Computed values

Compound  Case  Functional  Remark  ICOHP_avg(F–Ru) for fcc-hollow F adatoms each bound to 3 Ru [eV]  avg. F-Ru ICOBI bond order (fcc hollow, added F bonded to 3 Ru)
Ru(0001) slab, initially bare, with F surface coverage of 5.3 atoms per square nanometre  0.76 nm² surface cell  r2SCAN+rVV10  from a provisional projection  -1.38  0.16